Simulation summary

[r²SCAN] OPYZn (space group R3̄m), temperature: 600 K: cubic anharmonic force as a percentage of the harmonic force at classical thermal displacements = 25, four-phonon scattering as a percentage of all scattering of heat-carrying phonons = 14, percentage contribution of tunneling to thermal conductivity = 7
[r²SCAN] ε-InNi (space group P6/mmm), temperature: 300 K: cubic anharmonic force as a percentage of the harmonic force at classical thermal displacements = 19, four-phonon scattering as a percentage of all scattering of heat-carrying phonons = 8, percentage contribution of tunneling to thermal conductivity = 3
[r2SCAN+U] Ca2CoNbO6 (space group P21/c), at 300 K: cubic anharmonic force as a percentage of the harmonic force at classical thermal displacements = 14, four-phonon scattering as a percentage of all scattering of heat-carrying phonons = 7, percentage contribution of tunneling to thermal conductivity = 7
[r²SCAN] NiSiY (space group Pnma), temperature: 300 K: cubic anharmonic force as a percentage of the harmonic force at classical thermal displacements = 17, four-phonon scattering as a percentage of all scattering of heat-carrying phonons = 9, percentage contribution of tunneling to thermal conductivity = 4
[r2SCAN+rVV10] O₂Pd (space group P6₃mc), temperature: 600 K: cubic anharmonic force as a percentage of the harmonic force at classical thermal displacements = 17, four-phonon scattering as a percentage of all scattering of heat-carrying phonons = 11, percentage contribution of tunneling to thermal conductivity = 0.00
[r2SCAN+U] FeO (space group C2/c), temperature: 600 K: cubic anharmonic force as a percentage of the harmonic force at classical thermal displacements = 29, four-phonon scattering as a percentage of all scattering of heat-carrying phonons = 14, percentage contribution of tunneling to thermal conductivity = 11
[r²SCAN] FeNiSe₄ (space group P2₁/c), temperature: 600 K: cubic anharmonic force as a percentage of the harmonic force at classical thermal displacements = 19, four-phonon scattering as a percentage of all scattering of heat-carrying phonons = 13, percentage contribution of tunneling to thermal conductivity = 5
[r²SCAN] FeNb₂NiSn₂ (space group I4̄2d), temperature: 300 K: cubic anharmonic force as a percentage of the harmonic force at classical thermal displacements = 12, four-phonon scattering as a percentage of all scattering of heat-carrying phonons = 3, percentage contribution of tunneling to thermal conductivity = 2
[r²SCAN] P₃Ru (space group P1̄), temperature: 600 K: cubic anharmonic force as a percentage of the harmonic force at classical thermal displacements = 16, four-phonon scattering as a percentage of all scattering of heat-carrying phonons = 3, percentage contribution of tunneling to thermal conductivity = 1
[r²SCAN] BrCLaN₂ (space group P2₁/m), temperature: 300 K: cubic anharmonic force as a percentage of the harmonic force at classical thermal displacements = 15, four-phonon scattering as a percentage of all scattering of heat-carrying phonons = 9, percentage contribution of tunneling to thermal conductivity = 4
[r2SCAN+rVV10] GeInS₃ (space group P3̄1m), temperature: 600 K: cubic anharmonic force as a percentage of the harmonic force at classical thermal displacements = 24, four-phonon scattering as a percentage of all scattering of heat-carrying phonons = 13, percentage contribution of tunneling to thermal conductivity = 8
[r2SCAN+rVV10] chalcostibite-type CuSbSe₂, temperature: 300 K: cubic anharmonic force as a percentage of the harmonic force at classical thermal displacements = 23, four-phonon scattering as a percentage of all scattering of heat-carrying phonons = 14, percentage contribution of tunneling to thermal conductivity = 8
[r2SCAN+U] murdochite-type MnNi₆O₈ (space group Fm3̄m), temperature: 300 K: cubic anharmonic force as a percentage of the harmonic force at classical thermal displacements = 15, four-phonon scattering as a percentage of all scattering of heat-carrying phonons = 5, percentage contribution of tunneling to thermal conductivity = 3
[r²SCAN] defect stannite ZnGa2Se4 (space group I-42m), at 300 K: cubic anharmonic force as a percentage of the harmonic force at classical thermal displacements = 18, four-phonon scattering as a percentage of all scattering of heat-carrying phonons = 7, percentage contribution of tunneling to thermal conductivity = 1
[r²SCAN] BaP₈ (space group P1̄), temperature: 300 K: cubic anharmonic force as a percentage of the harmonic force at classical thermal displacements = 16, four-phonon scattering as a percentage of all scattering of heat-carrying phonons = 5, percentage contribution of tunneling to thermal conductivity = 4
[r2SCAN+U] CoCuF₆Mg (space group C2/c), temperature: 600 K: cubic anharmonic force as a percentage of the harmonic force at classical thermal displacements = 29, four-phonon scattering as a percentage of all scattering of heat-carrying phonons = 15, percentage contribution of tunneling to thermal conductivity = 42
[r²SCAN] CuOScTe (space group P4/nmm), temperature: 300 K: cubic anharmonic force as a percentage of the harmonic force at classical thermal displacements = 19, four-phonon scattering as a percentage of all scattering of heat-carrying phonons = 13, percentage contribution of tunneling to thermal conductivity = 11
[r²SCAN] beta-PrZnPO (space group R-3m), at 300 K: cubic anharmonic force as a percentage of the harmonic force at classical thermal displacements = 18, four-phonon scattering as a percentage of all scattering of heat-carrying phonons = 7, percentage contribution of tunneling to thermal conductivity = 1
[r2SCAN+rVV10] Bi₂CaMgSr (space group Cmc2₁), temperature: 600 K: cubic anharmonic force as a percentage of the harmonic force at classical thermal displacements = 27, four-phonon scattering as a percentage of all scattering of heat-carrying phonons = 20, percentage contribution of tunneling to thermal conductivity = 13
[r2SCAN+rVV10] Cu2CrS4 (space group I-42m), at 300 K: cubic anharmonic force as a percentage of the harmonic force at classical thermal displacements = 17, four-phonon scattering as a percentage of all scattering of heat-carrying phonons = 9, percentage contribution of tunneling to thermal conductivity = 2
[r²SCAN] orthorhombic CaHfO₃ (space group Pnma), temperature: 300 K: cubic anharmonic force as a percentage of the harmonic force at classical thermal displacements = 14, four-phonon scattering as a percentage of all scattering of heat-carrying phonons = 11, percentage contribution of tunneling to thermal conductivity = 10
[r2SCAN+U] CrFeO₆Y₂ (space group P2₁/c), temperature: 600 K: cubic anharmonic force as a percentage of the harmonic force at classical thermal displacements = 20, four-phonon scattering as a percentage of all scattering of heat-carrying phonons = 13, percentage contribution of tunneling to thermal conductivity = 21
[r²SCAN] N₂SSe₂Y₄ (space group C2/m), temperature: 300 K: cubic anharmonic force as a percentage of the harmonic force at classical thermal displacements = 15, four-phonon scattering as a percentage of all scattering of heat-carrying phonons = 8, percentage contribution of tunneling to thermal conductivity = 2
[r2SCAN+U] CoCrO4 (space group Cmcm), at 300 K: cubic anharmonic force as a percentage of the harmonic force at classical thermal displacements = 14, four-phonon scattering as a percentage of all scattering of heat-carrying phonons = 6, percentage contribution of tunneling to thermal conductivity = 3